Simulation summary

1. NaCu3Te2 [R-3m]: r²SCAN (remark: doubtful: this method may have relaxed the cell to another structure than the given one) formation energy -0.3 eV per atom
2. Pb3Mg2Se2Te3 [Immm]: MACE-MPA-0 (machine-learned potential) formation energy -0.6 eV per atom
3. Co2ScO6 [P-31m]: r2SCAN-L (remark: doubtful: it includes the strain energy of another functional's geometry) formation energy -1.8 eV per atom
4. Cs2AgCl [Cmcm]: SevenNet-0 (machine-learned potential) formation energy -1.1 eV per atom
5. Al4N2AsSb [Pmm2]: TM formation energy -0.4 eV per atom
6. Ti2Mg3Al3 [Pmmm]: mBEEF (remark: doubtful: it includes the strain energy of another functional's geometry) formation energy -0.2 eV per atom
7. Pb5SnSe6 [P-3m1]: PET-OMAD-S (machine-learned potential) formation energy -0.5 eV per atom
8. Y2Ga2Ge2N [I4/mmm]: r²SCAN formation energy -0.6 eV per atom
9. BaRh3Zn2 [P6/mmm]: HSE06 formation energy -0.4 eV per atom
10. Ag5GaAs [P4/mmm]: rVV10 formation energy 0.1 eV per atom
11. Ca2RhO4 [I4/mmm]: PBEsol formation energy -2.1 eV per atom
12. Hf6ZrTiP2 [P4/mmm]: r²SCAN formation energy -0.2 eV per atom